DFT results

According to HSE12, hafnium replacing titanium in Ti2GaC MAX phase (space group P63/mmc) (substituted fraction x = 1/16) has an electronic DOS in a window of about ±0.4 eV centered on the Fermi energy of 0.232 states/eV per atom. At the r2SCAN+SOC level, the (010) surface of Sc5Bi (space group Cmmm) (13.9 Å film) shows an electronic DOS in a window of about ±0.2 eV centered on the Fermi energy of 1.969 states/eV per atom. According to HISS, the (001) surface of Co2Pt4Ni3 (space group C2/m) (12.8 Å film) has a net magnetization of 1.1 μB/atom. According to HISS, the (010) facet of Ba3Pd2Cu2 (space group C2/m) (10.9 Å slab) has an electronic DOS in a window of about ±0.2 eV centered on the Fermi energy of 0.431 states/eV per atom. According to DFT-r2SCAN, TaNbW2Co12 (space group Pmm2) has an a of 4.100 Å, a lattice constant b of 5.094 Å and a cell length c of 8.838 Å. According to DFT-HSE06, a neutral lanthanum monovacancy (3-fold site) in La8SiSb5 (space group I-4) (vs. pure elements, 28 atoms/cell) (remark: doubtful: it includes the strain energy of another functional's geometry) has an E_form of 2.1 eV. According to OFR2, a neutral C vacancy (site 3 of 6) in GeSiC3 (space group Cm) (30-atom cell) has an electronic DOS in a window of about ±0.4 eV centered on the Fermi energy of 0.142 states/eV per atom. According to mBEEF, RaIrPtSe4O2 (space group C2) (remark: doubtful: it includes the strain energy of another functional's geometry) has a RaIrPtO6–RaIrPtSe6 mixing energy (P312 endmembers as reference) of 38.51 meV atom⁻¹. According to PET-MAD-S 1.6 (machine-learned potential), HfPdCu (space group I4mm) has a formation energy from the elements of -0.5 eV/atom. According to MS2, YSc4N5 (space group I4/m) has a hole effective mass (harmonic mean over directions) of 0.363 m0. According to DFT-r2SCAN, a neutral interstitial carbon atom in RuCoAl2 (space group Pmm2) (supercell of 24 atoms) has a displacement d_max of the most displaced host atom of 0.387 Å. According to DFT-r2SCAN, a neutral Ir vacancy (site 3 of 3) in Ti6WIr5 (space group Cmmm) (36-atom cell, from the pure elements) has an E_form of 1.5 eV.